DFT results

formula	space group	theory	result
lithium silver uranium chloride Li<sub>2</sub>AgUCl<sub>8</sub>	P-1	r²SCAN+U	magnetisation μ<sub>0M</sub> 0.035 T
scandium carbide Sc<sub>3</sub>C<sub>2</sub>	R-3c	r2SCAN meta-GGA	magnetisation μ<sub>0M</sub> 0.11 T; spin polarization at the Fermi level 27 %
intermetallic Mn<sub>2</sub>NiPt<sub>5</sub>	Pbam	r2SCAN meta-GGA	magnetisation μ<sub>0M</sub> 1.02 T; spin polarization at the Fermi level 1 %
lead americium oxide PbAm<sub>2</sub>O<sub>2</sub>	I4/mmm	r2SCAN meta-GGA	magnetisation μ<sub>0M</sub> 1.27 T; spin polarization at the Fermi level 82 %
Tl3U2VS6	C2/m	r2SCAN meta-GGA	magnetisation μ<sub>0M</sub> 0.30 T
Rb2Ga(IO3)6	R-3	r2SCAN meta-GGA	magnetisation μ<sub>0M</sub> 0.023 T; spin polarization at the Fermi level -29 %
cesium protactinium chloride Cs<sub>2</sub>PaCl<sub>6</sub>	P-3m1	r²SCAN+rVV10	magnetisation μ<sub>0M</sub> 0.040 T
C<sub>36</sub>H<sub>30</sub>Br<sub>2</sub>MnO<sub>2</sub>P<sub>2</sub>	P1	r²SCAN+rVV10	magnetisation μ<sub>0M</sub> 0.072 T
thallium cerium indium chloride Tl<sub>2</sub>CeInCl<sub>6</sub>	P2<sub>1</sub>/c	r²SCAN+U	magnetisation μ<sub>0M</sub> 0.035 T
TaFeNi14	P4/mmm	r2SCAN meta-GGA	magnetisation μ<sub>0M</sub> 0.72 T; spin polarization at the Fermi level -73 %
CrMnB4	P6/mmm	r2SCAN meta-GGA	magnetisation μ<sub>0M</sub> 0.17 T; spin polarization at the Fermi level -43 %
intermetallic LiFePt<sub>6</sub>	Fm-3m	r2SCAN meta-GGA	magnetisation μ<sub>0M</sub> 0.44 T; spin polarization at the Fermi level 8 %
Sc8RuZn2	C2/m	r2SCAN meta-GGA	magnetisation μ<sub>0M</sub> 0.058 T; spin polarization at the Fermi level 26 %
intermetallic V<sub>5</sub>Cr<sub>4</sub>Ni	P4/mmm	r2SCAN meta-GGA	magnetisation μ<sub>0M</sub> 0.053 T; spin polarization at the Fermi level -64 %
molybdenum chromium aluminum carbide Mo<sub>4</sub>Cr<sub>2</sub>Al<sub>3</sub>C<sub>3</sub>	C2/c	r2SCAN meta-GGA	magnetisation μ<sub>0M</sub> 0.29 T; spin polarization at the Fermi level 0.0 %
BiEuSr<sub>2</sub>Na<sub>3</sub>As<sub>2</sub>	Amm2	r²SCAN+rVV10	magnetisation μ<sub>0M</sub> 0.32 T